Task: estimate the rev-vdW-DF2//r²SCAN+rVV10 result for the reaction O-[C6H11]* + HfCl4 → O-HfCl3* + [C6H11]Cl at a full inhibitor layer of 3-hexyne (bound by hexyne + H* → C6H11*; 2.7 per nm²) on non-crystalline TiO2 with 4.1 surface OH groups per square nanometer (lateral cell area: 1.46 nm²) (remark: not checked against measurements; one patch of a glass that a learned potential made).
Answer: ΔE_r for forming the adsorbed products from the non-interacting reactants -0.76 eV and reaction energy between isolated reactants and isolated products -0.30 eV

Q: What does RPBE//r²SCAN+rVV10 give for the etch step (*N)2SnF2 + HCl(g) → (*N)SnClF2 + *NH (HCl breaking the Sn-N back bond; once the site has reacted with 1 HF; Sn in place of the reacting Si atom; the site also has a dative bond to *NH2) on β-Si3N4(0001) with NH2 and NH coverages of 6.0 and 6.0 nm⁻² (periodic slab with a lateral area of 1.50 nm²) (remark: not checked against measurements; other bonds change too)?
A: The energy change on forming the product from the separated reactants at the most favourable site identified is -1.00 eV.

Q: What does r²SCAN+rVV10 give for the reaction Ru(cymene)(chd) → Ru(cymene)* + chd (Ru(cymene)(chd) = (1,3-cyclohexadiene)(p-cymene)ruthenium) on Si(100)-(2×1):H with one H per dimer atom (lateral cell area: 1.18 nm²) (remark: not checked against measurements)?
A: The reaction energy between isolated reactants and isolated products is 0.07 eV.

Task: estimate the rev-vdW-DF2 result for the reaction CF3C(O)O* → CF2C(O)O* + F* on Cu(111) (remark: not checked against measurements).
Answer: reaction energy at infinite separation of the adsorbed species 0.80 eV